We ran r2SCAN on the (0001) surface of Co2Ni3Cu in P-3m1 (18.2 Å film) and found that its work function is 4.79 eV. We ran PBEsol on InPd₂Mg in No. 123 (remark: doubtful: the cell and its end members may not have kept one structure) and found that its energy of mixing from Pd3In and Mg3In in the Pm-3m structure is -330.9 meV/atom. We ran HSE06 on the (010) surface of RbSr2TaO5 in Immm (9.4 Å film) and found that its theoretical band gap is 2.58 eV. We ran vdW-DF on Ti substituting for Nb (site 3 of 5) in Nb2AsP in C2 (1 in 16) (remark: doubtful: it includes the strain energy of another functional's geometry) and found that its substitution energy is -0.13 eV. When the (101) surface of Ga₂InTe₄ in No. 121 (film 10.9 angstroms in thickness) is calculated with vdW-DF3-opt1, the theoretical band gap is 0.23 eV. We ran PBEsol on substitutional zinc on the cobalt site (Zn(Co)) (site 3 of 4) in Co₇Rh₃ in No. 187 (14.3% Zn doping) and found that its density of states within about 0.4 eV of the Fermi level is 1.093 states/eV per atom, its spin polarisation near the Fermi level is -21.59 %, its net spin moment of the cell is 11.49 μB and its largest spin moment on one atom is 1.821 μB. We ran optB86b-vdW on the (0001) surface of Al₂Zn₂Pd₃ in No. 166 (film 13.6 angstroms in thickness) and found that its density of states within about 0.2 eV of the Fermi level is 0.355 states/eV per atom. We ran PBEsol on a neutral tin monovacancy (V(Sn)) (site 5 of 5) in Sn₅AgAu₆ in No. 6 (24-atom supercell) and found that its density of states within about 0.4 eV of the Fermi level is 0.375 states/eV per atom. When substitutional zinc on the aluminum site (Zn(Al)) (site 3 of 4) in Al₂GaN₂As in No. 156 (1 in every 16 substituted) is calculated with rMS-RPBEl, the density of states within about 0.4 eV of the Fermi level is 0.081 states/eV per atom. When Zn2Ga2Al3 in C2/m is calculated with BLYP (remark: doubtful: it includes the strain energy of another functional's geometry), the formation energy is 0.11 eV/atom. When a neutral aluminum monovacancy (V(Al)) in AlPd₅Ta in No. 123 (28-atom supercell) is calculated with r2SCAN, the mean outward shift of the defect site's first shell of neighbours is -0.033 Å and the largest shift of a host atom is 0.038 Å. We ran rev-vdW-DF2 on substitutional indium on the chromium site (In(Cr)) in Cr₃Si in No. 223 (1 in every 24 substituted) and found that its density of states within about 0.4 eV of the Fermi level is 0.764 states/eV per atom. We ran PBEsol on CaSbO₄ in No. 2 and found that its lowest optical phonon at the zone centre (negative if imaginary) is 118.8 cm⁻¹. When a freestanding sheet of RhPoBr is calculated with TM, the electron affinity is 3.90 eV. We ran PET-OMat-S (machine-learned potential) on Mg₂Sr₂BaAs₄ in No. 12 and found that its shear modulus (Hill average) is 24.45 GPa, its Young's modulus (Hill average) is 61.32 GPa, its highest zone-centre vibration of the computed cell is 271.8 cm⁻¹, its energy of mixing from Ba3Mg2As4 and Sr3Mg2As4 in the C2/m structure is 21.92 meV/atom, its Poisson's ratio (Hill average) is 0.254 and its longitudinal speed of sound in a polycrystal is 4.144 km/s. When the (101) surface of Rb2PoCl6 in I4/m (6.0 Å film) is calculated with HSE06, the surface energy is 0.04 J/m2. When a thin (100)-oriented layer of In₄RbI₅ (~11 Å slab cut parallel to {310} of the cubic parent structure, with Tl occupying the outermost In sites) is calculated with LDA, the theoretical smallest direct gap is 1.882 eV. We ran r²SCAN0 on P substituting for O (next to 4 Y) in Y6MoO12 in R-3 (1 in 36) (remark: doubtful) and found that its theoretical widest gap near the Fermi level is 1.925 eV. We ran r2SCAN on a neutral gold-on-lanthanum antisite defect (Au(La)) in AlAu₆La₂ in No. 164 (27-atom supercell) and found that its density of states within about 0.4 eV of the Fermi level is 0.358 states/eV per atom. We ran r2SCAN on a neutral aluminum-on-cobalt antisite defect (Al(Co)) in Al₄Co in No. 139 (25-atom cell, Co-rich growth conditions) and found that its formation energy is 1.58 eV. We ran HSE06 on a (110) film of SrLa2 (about 8 Å thick, with Ba for the outermost Sr) and found that its theoretical band gap is 0.00 eV. We ran PBEsol on Mg₂BeSeS₂ in No. 8 and found that its formation energy is -1.15 eV/atom. We ran r²SCAN+rVV10 on the (100) surface of CdHgOSe in Pca21 (13.4 Å film) and found that its electron affinity is 5.12 eV. We ran r2SCAN on Ta₃Ti₃GeSi₂ in No. 189 and found that its density is 9.484 g/cm³, its mean distance to the nearest neighbour is 2.583 Å, its lattice constant a is 6.817 Å, its lattice constant c is 3.547 Å and its mean distance from Ta to its 11 nearest neighbours is 2.870 Å. When a neutral niobium-on-vanadium antisite defect (Nb(V)) (next to 8 V) in Mo₂V₅Nb in No. 139 (32-atom supercell) is calculated with r²SCAN+SOC, the density of states within about 0.4 eV of the Fermi level is 1.258 states/eV per atom. We ran r2SCAN on SnHf₃Cd₄O₁₂ in No. 2 and found that its formation energy is -2.55 eV/atom. When GaIn₃Tl₄C₆ in No. 6 is calculated with r2SCAN (remark: doubtful: the cell and its end members may not have kept one structure), the energy of mixing from In3Ga5C6 and Tl5In3C6 in the Pm structure is 23.37 meV/atom. When the (001) surface of Cr₂V₃ in No. 139 (film 7.3 angstroms in thickness) is calculated with SevenNet-0 (machine-learned potential), the surface energy is 3.01 J/m2. When the (110) surface of Ta₂TiC₂ in No. 15 (film 17.7 angstroms in thickness) is calculated with vdW-DF2 (remark: doubtful: it includes the strain energy of another functional's geometry), the surface energy is 2.73 J/m2. When substitutional gallium on the zinc site (Ga(Zn)) in ZnAg₃Y₄ in No. 123 (1 in every 4 substituted) is calculated with HSE06, the substitution energy is -0.61 eV. We ran MGGAC on a neutral arsenic monovacancy (V(As)) in IrAsTe in No. 31 (24-atom supercell) (remark: doubtful) and found that its net spin moment of the cell is 0.226 μB and its largest spin moment on one atom is 0.063 μB. When substitutional platinum on the rhodium site (Pt(Rh)) in RhIrY₂ in No. 123 (1 in every 8 substituted) is calculated with PBEsol, the substitution energy is -0.72 eV.